Simulation summary

DFT-PBEsol predicts that oxygen vacancy in TiN(001)/m-HfO₂(010)/TiN(001) stack (+3.7 O/nm²) (2.0 Å from the electrode's outer plane at interface 1, at a site bonded to 2 Hf + 1 Ti, 9.4×10¹³ per cm²) (remark: one site in one model; only metastable here; includes a wider rearrangement of the stack; not checked against measurements) has a defect formation energy for electrons exchanged with the electrode Fermi level, with respect to O₂ molecules of 5.40 eV, an E(O in the electrode on an inner N site, that N displaced towards or into the interface) − E(O at this site) of 6.00 eV, an oxygen scavenging energy of this site, with the O filling an existing N vacancy of the electrode (negative = favorable) of 1.34 eV and an O transfer energy from this site to the nearer interface (negative = favourable) of 3.35 eV.